According to optB86b-vdW, a bilayer of α-In2Se3-type In2Te3 (fourfold side down) in AbBcA BaAcB stacking (sites lettered from the bottom, anions in capitals) (remark: not checked against measurements; rough, as the gap is nearly or fully closed; a layer's own planes slip at some shifts, so it may keep its form only by symmetry) has a valence band edge referenced to the upper vacuum level of -5.600 eV and a conduction band edge with respect to the vacuum level above the slab of -5.563 eV.

At the DFT (PBEsol) level, intergranular diffusion of Bi along the Σ5 (210)[001] symmetrical tilt boundary in fcc Cu (remark: the same calculation in r2SCAN missed its lab check) shows an activation energy for diffusion along [001] (including any defect formation energy) of 1.78 eV and an activation energy for diffusion along [1-20] (including any defect formation energy) of 2.00 eV.

According to optB86b-vdW on r2SCAN geometries, a Li-for-Ni substitution in nickel disilicide (Fm-3m) (remark: not checked against measurements) has a Li impurity formation energy, referenced to bulk Li and bulk Ni of 2.35 eV.

According to DFT (PBEsol), rutile TiO2 with 1 S for O in 16 formula units (stress-free, space group Fmm2, the ideal rutile cell's axes a ≤ b, single domain at 0 K and fixed strain) (remark: the same calculation in r2SCAN+rVV10 missed its lab check; the rutile cell can't hold a distortion that may lower it; a very soft mode makes the permittivity uncertain along one axis; the cell is polar, so this may be a frozen ferroelectric's response; undoped rutile TiO2 comes out much too soft) has a static relative permittivity ε_r (lowest principal value) of 40.0, a principal static dielectric constant ε_2 (ε_1 ≤ ε_2 ≤ ε_3) of 520 and an ε_static (largest eigenvalue) of 690.

According to HSE06 on r2SCAN geometries, an In atom (bonded to 5 O; 2.64 Å from the defect) at interstitial H (charge +1; as a hydroxyl; nearest metals In at 2.6 Å, In at 2.6 Å, Zn at 2.7 Å, Zn at 2.7 Å and In at 3.0 Å) in amorphous mixed oxide of indium, gallium and zinc in the atomic proportions 5:1:6 (remark: such values missed their lab check, which had only other elements; a learned potential made the glass) has a ¹¹⁵In nuclear quadrupole coupling constant (C_Q) of -108 MHz.

At the DFT (r2SCAN) level, a Zn atom (bonded to 4 O; 3.77 Å from the defect) at an O vacancy holding two H (charge 0; as two H on metals; the missing O was bonded to 2 In and 2 Zn; nearest metals Zn at 2.1 Å, Zn at 2.1 Å, In at 2.2 Å, In at 2.8 Å and Zn at 3.2 Å) in amorphous oxide of In and Zn in the atomic ratio 1:5 (remark: not checked against measurements; a learned potential made the glass; with the core hole its sign may differ) shows an initial-state Zn 1s core-level binding energy shift relative to the Zn average in the defect-free film of -0.43 eV and an initial-state ΔBE(Zn 1s) vs. the same atom without the defect of -0.12 eV.

At the DFT-LDA level, a bilayer of α-In2Se3-type Al2Te3 (fourfold side up) on α-In2Se3-type Al2Te3 (fourfold side down) in AbBcA AbCcA stacking (sites lettered from the bottom, anions in capitals) (remark: not checked against measurements) shows a ΔE relative to AbBcA BcAaB stacking of 94.12 meV per unit cell and a d_int (distance between the layers' facing atomic planes) of 4.111 Å.

At the binary-encounter-Bethe (BEB) theory on G0W0 levels//ωB97X-D3(BJ) level, gaseous AlMe2(dmae) (name: (2-dimethylaminoethoxo)dimethylaluminium) (remark: not checked against measurements) shows a total electron impact ionisation cross-section at 10 eV of 0.146 Å², a total electron impact ionisation cross-section at 12 eV of 0.970 Å², a total electron impact ionisation cross-section at 15 eV of 3.35 Å², a total electron impact ionisation cross-section at 20 eV of 8.81 Å², a total electron impact ionisation cross-section at 30 eV of 16.9 Å² and a total electron impact ionisation cross-section at 50 eV of 23.6 Å².

At the rev-vdW-DF2 level, the reaction Rh(C2H4)2(acac)* → Rh(C2H4)2* + acac* on Rh(111) precovered with 10.2 O per nm² (1.57 nm² cell, acac: acetylacetonate) (remark: this method missed its lab check on clean surfaces' barriers; includes a transfer of charge that depends on the cell, and is probably overstated) shows an activation energy from the adsorbed reactant of 1.71 eV.

At the r2SCAN+rVV10 level, the band of the bend of CH bonded to two C and two W (mixed with the bend of CH bonded to two C and W; the 5th highest in wavenumber of 5 such; one mode per cell) at the reacting site after the step RuCp2 → Ru(C5H5)* + C5H5* on bare W(110) surface (1.1 nm² cell) (remark: the product may have lower forms) shows a band composition (share of the assigned motion) of 38 %.

According to HSE06-D3(BJ)//r2SCAN+rVV10 with a ωB97M-V cluster correction, the reaction GeCl4(g) → GeCl3* + Cl* (dissociative adsorption; GeCl3 goes to the Ge atom and Cl to the Sn atom) at the two atoms of one dimer (bare Ge and bare Sn) on otherwise H-covered Ge(001)-2×1 (2.56 nm² cell) (remark: not checked against measurements) has an adsorption energy before reaction (negative if bound) of -0.62 eV.

At the PBE0-D3(BJ)/SMD//B3LYP-D4 level, the oxidation of the Si–Si bond in the silicon cluster model SiH(SiH₃)₂-SiH₃ by HO₂⁻ in aqueous solution (4 further explicit waters, etchant at 1 mol/L, multistep oxidation) (remark: this method missed its lab check) shows a Gibbs energy change ΔG for forming the prereaction complex from the separated reactants at 25 °C of 34.5 kJ/mol, a ΔG_TS1 relative to the sum of the isolated reactants (Si–O bond making, T = 25 °C) of 40.1 kJ/mol, a relative Gibbs energy of the intermediate (bond unbroken, 25 °C, separated reactants = 0) of 25.5 kJ/mol, a second transition-state free energy at 25 °C for silicon–oxygen bond formation with hydrogen transfer and cleavage of the Si–Si and O–O bonds, referenced to infinitely separated reactants of 46.0 kJ/mol and a G(product complex) − G(separated reactants) at 25 °C of -457.8 kJ/mol.